Computed values

With SOGGA, we obtain for Zr2N (R-3m) a density of electronic states g(E) within roughly 0.2 eV on either side of the Fermi level of 0.670 states/eV per atom, an average Fermi velocity of 4.068 10⁵ m/s, an unscreened plasma energy averaged over polarisation directions of 4.674 eV, an in-plane Drude plasma frequency of 4.593 eV, an intraband plasma frequency ω_p (E ∥ c) of 4.833 eV and a ρ × λ (directional average) of 10.36 10⁻¹⁶ Ω m². With r2SCAN+SOC, we obtain for SrLiSi (P63/mmc) (remark: doubtful) a density of electronic states g(E) within roughly 0.2 eV on either side of the Fermi level of 1.095 states/eV per atom. Calculations on TaNb3 (Cmcm) with DFT (PBEsol) yield a density of electronic states g(E) within roughly 0.2 eV on either side of the Fermi level of 1.431 states/eV per atom, a Hill shear modulus of 43.41 GPa, a VRH-averaged elastic modulus E of 121.0 GPa, a polycrystalline Poisson's ratio ν (Hill average) of 0.394, a polycrystalline longitudinal sound velocity of 4.774 km/s and a transverse acoustic velocity v_T in polycrystalline form of 1.997 km/s. With DFT (PBEsol), we obtain for C49 HfSi2 (Cmcm) (at 16 GPa) a density of electronic states g(E) within roughly 0.2 eV on either side of the Fermi level of 0.184 states/eV per atom. With DFT (LDA), we obtain for AuCu2Zn (I-4m2) a density of electronic states g(E) within roughly 0.2 eV on either side of the Fermi level of 0.277 states/eV per atom and an average Fermi velocity of 11.46 10⁵ m/s. Calculations on ZrNiCu4 (F-43m) with hybrid DFT (HSE06) yield a density of electronic states g(E) within roughly 0.2 eV on either side of the Fermi level of 0.279 states/eV per atom. Calculations on Ca4Pt2FeNiN2 (I4/mmm) with DFT (LDA) yield a density of electronic states g(E) within roughly 0.2 eV on either side of the Fermi level of 0.494 states/eV per atom, a spin polarisation of the electronic states near the Fermi level of -31.25 % and a maximum site-projected spin moment of 1.611 μB. Calculations on HfPtPdCu (I-4m2) ((001) biaxial strain, ε_∥ = +2.4%, ε_⊥ = 0) with DFT (PBEsol) yield a density of electronic states g(E) within roughly 0.2 eV on either side of the Fermi level of 0.379 states/eV per atom, an average Fermi velocity of 5.404 10⁵ m/s, a strain energy per atom of 22.41 meV atom⁻¹ and an average in-plane stress (tensile positive) of 9.291 GPa. Calculations on Sc2CoAg (P4/mmm) (at 1.5 GPa) with DFT (PBEsol) yield a density of electronic states g(E) within roughly 0.2 eV on either side of the Fermi level of 0.721 states/eV per atom, an average Fermi velocity of 3.918 10⁵ m/s, a spin polarisation of the electronic states near the Fermi level of 1.07 % and a maximum site-projected spin moment of 0.498 μB. Calculations on Sn2S2SeTe (P3m1) (keeping the Ti2S2SeTe lattice) with DFT (LDA) yield a density of electronic states g(E) within roughly 0.2 eV on either side of the Fermi level of 0.317 states/eV per atom. Calculations on W2N (P63/mmc) ((0001)-plane biaxial strain: +1.6%) with MS2 yield a density of electronic states g(E) within roughly 0.2 eV on either side of the Fermi level of 0.672 states/eV per atom. With optB88-vdW, we obtain for RhAl5 (P-62m) a density of electronic states g(E) within roughly 0.2 eV on either side of the Fermi level of 0.551 states/eV per atom. Calculations on Mn2As (P4/nmm) with hybrid DFT (HSE06) yield a density of electronic states g(E) within roughly 0.2 eV on either side of the Fermi level of 0.200 states/eV per atom, a spin polarisation of the electronic states near the Fermi level of -18.19 % and a maximum site-projected spin moment of 4.446 μB. Experiment gives Mn2As (P4/nmm) an ordered moment of 3.7 μB (tetragonal, powder, for Mn, Mn(I) site, neutron diffraction). Calculations on CoPdB2 (Amm2) with hybrid DFT (HSE06) yield a density of electronic states g(E) within roughly 0.2 eV on either side of the Fermi level of 0.336 states/eV per atom, an average Fermi velocity of 5.160 10⁵ m/s, a Hill shear modulus of 95.30 GPa, a VRH-averaged elastic modulus E of 254.4 GPa, a polycrystalline Poisson's ratio ν (Hill average) of 0.335 and a polycrystalline longitudinal sound velocity of 6.635 km/s. With optB86b-vdW, we obtain for Ta2WAl3 (R-3m) (keeping the Hf2WAl3 lattice) a density of electronic states g(E) within roughly 0.2 eV on either side of the Fermi level of 0.687 states/eV per atom. Calculations on HfAuPtZn (F-43m) with DFT (LDA) yield a density of electronic states g(E) within roughly 0.2 eV on either side of the Fermi level of 0.470 states/eV per atom and an average Fermi velocity of 6.859 10⁵ m/s. With r2SCAN+D3(BJ), we obtain for D022 NbAl3 ((110) biaxial strain, ε_∥ = -2.4%, ε_⊥ = 0) a density of electronic states g(E) within roughly 0.2 eV on either side of the Fermi level of 0.136 states/eV per atom, a strain energy per atom of 22.51 meV atom⁻¹ and an average in-plane stress (tensile positive) of -10.24 GPa. Calculations on Ta2Nb2CN (P3m1) with r2SCAN+SOC yield a density of electronic states g(E) within roughly 0.2 eV on either side of the Fermi level of 0.379 states/eV per atom. Calculations on La2YGa (P4/mmm) with hybrid DFT (HSE06) (remark: doubtful) yield a density of electronic states g(E) within roughly 0.2 eV on either side of the Fermi level of 0.753 states/eV per atom. With TM, we obtain for Mg2PtAg (Cmmm) (remark: doubtful) a density of electronic states g(E) within roughly 0.2 eV on either side of the Fermi level of 0.309 states/eV per atom and an average Fermi velocity of 9.192 10⁵ m/s. Calculations on Hf2NiAu (P4mm) (on the lattice of Ti2NiAu) with hybrid DFT (HSE06) yield a density of electronic states g(E) within roughly 0.2 eV on either side of the Fermi level of 0.386 states/eV per atom and an average Fermi velocity of 5.752 10⁵ m/s. Calculations on NbAu (Cmme) with hybrid DFT (HSE06) yield a density of electronic states g(E) within roughly 0.2 eV on either side of the Fermi level of 0.550 states/eV per atom and an average Fermi velocity of 5.642 10⁵ m/s. Calculations on MgRuCuSi (F-43m) with DFT (PBEsol) yield a density of electronic states g(E) within roughly 0.2 eV on either side of the Fermi level of 0.435 states/eV per atom, an average Fermi velocity of 6.362 10⁵ m/s, a Hill shear modulus of 39.28 GPa, a VRH-averaged elastic modulus E of 109.1 GPa, a second-order elastic constant C11 of 185.0 GPa and a second-order elastic constant C12 of 151.5 GPa. Calculations on Ag8CuNi (Cmmm) ((001)-plane biaxial strain: +1.5%) with DFT (PBEsol) yield a density of electronic states g(E) within roughly 0.2 eV on either side of the Fermi level of 0.304 states/eV per atom, a strain energy per atom of 2.284 meV atom⁻¹ and an average in-plane stress (tensile positive) of 1.542 GPa.